formula  symmetry  system  theory  remark  result  expt.
tetragonal Cu₄In₅Sn₃  I4̄2m  -  HSE12s  -  average DOS within approximately ±0.4 eV of the Fermi level 0.304 states/eV per atom  -
Ca2MnI6  P-31m  sheet, 2 layers  r2SCAN+rVV10  -  electron affinity (EA) 3.47 eV  -
NbGe2  P3212  V substituting for Nb, 1 in 9  PET-OMat-S (machine-learned potential)  -  substitution energy E_sub 0.69 eV  -
Y2NiZn7  P-4m2  -  HISS  -  average DOS within approximately ±0.4 eV of the Fermi level 0.456 states/eV per atom  -
A-type La₂O₃  -  Pb_La defect, 1 in 18  B3PW91  -  theoretical largest energy gap near the Fermi level 3.204 eV; theoretical HOMO-LUMO gap 1.604 eV; total spin magnetic moment of the cell 1 μB; maximum atom-resolved spin moment 0.226 μB  undoped La2O3 (P-3m1): band gap = 5.5 eV
hexagonal Sr₅Bi₃  P6₃/mcm  Ba_Sr defect (3-fold site), 1 in 20  r²SCAN  -  lattice parameter along the a axis 9.756 Å; c-axis length 7.592 Å; avg. dopant–NN distance (3 neighbors) 3.452 Å; change in average atomic volume 0.892 %  -
monoclinic Ag₂ZnSiO₄  Pc  Pb_Si defect, 1 in 4  r²SCAN  -  theoretical largest energy gap near the Fermi level 0.826 eV; theoretical HOMO-LUMO gap 0.416 eV  -
tetragonal TiTa₂W₅  I4/mmm  neutral W_Ti defect, 32-atom cell  SG4  -  average DOS within approximately ±0.4 eV of the Fermi level 0.736 states/eV per atom  -
monoclinic Sn₃GeSi₂  Cm  As_Sn defect (site 2 of 6), 1 in 18  HSE  doubtful  substitution energy E_sub 0.79 eV  -
monoclinic RbHS  P2₁/m  -  HSE12s  -  theoretical band gap 4.22 eV  -
RaCrS₂  -  (001)-oriented film, about 9 Å thick (on the ordered crystal's own axes), with Se for the outermost S  GGA-PBEsol  -  mean NN distance 2.662 Å; thickness excluding van der Waals radii 6.550 Å; first-neighbor distance from a substitutional site to the film's host atoms 2.504 Å  -
orthorhombic Ba₂Ga₃Si  Fmmm  Al_Si defect, 1 in 4  r2SCAN+SOC  doubtful: it includes the strain energy of another functional's geometry  substitution energy E_sub 0.50 eV  -
WNiP  P31m  As substituting for P (3-fold site), 1 in 9  PET-OMat-S (machine-learned potential)  -  substitution energy E_sub 1.42 eV  -
tetragonal CaSc₄Ni₅  P4/mmm  -  GGA-PBEsol  -  volume per atom 16.0 A^3/atom  -
tetragonal SrFeRhAs₂  I4̄m2  neutral As_Fe defect, 25-atom cell, from the pure elements  GGA-PBEsol  -  formation energy 1.38 eV  -
CuNbO3  P-1  Zn substituting for Cu, 1 in 6  r²SCAN  -  total spin magnetic moment of the cell 1 μB; maximum atom-resolved spin moment 0.230 μB  -
cubic IrSn₂  Fm3̄m  Pd_Sn defect, 1 in 16  r²SCAN  -  substitution energy E_sub 0.55 eV  -
(100) tetragonal V₅Ga₃ surface  I4̄m2  7.3 Å film  GGA-PBEsol  -  average DOS within approximately ±0.2 eV of the Fermi level 0.953 states/eV per atom  -
BaAgCuSb2  P4/nmm  neutral Sb vacancy (5-fold site), 30-atom cell, from the pure elements  GAM  doubtful: it includes the strain energy of another functional's geometry  formation energy 1.19 eV  -
trigonal CoAu₃Al₆  P3m1  -  GGA-PBEsol  -  enthalpy of formation -0.43 eV per atom  -
(100) tetragonal TiAgAl₂ surface  I4̄m2  7.8 Å film  r2SCAN+SOC  -  surface energy γ 1.71 J/m²  -
tetragonal TbNiBC  P4/nmm  -  r²SCAN  -  average DOS within approximately ±0.4 eV of the Fermi level 0.537 states/eV per atom; degree of spin polarisation around E_F -56.84 %; maximum atom-resolved spin moment 5.951 μB  -
MnCu3Te4  P-43m  -  r²SCAN  -  average DOS within approximately ±0.4 eV of the Fermi level 0.590 states/eV per atom; degree of spin polarisation around E_F 15.12 %; maximum atom-resolved spin moment 3.874 μB  -
monoclinic Ag₂Al₂SSe₃  C2  -  TASK  -  theoretical E_g^dir 2.963 eV  -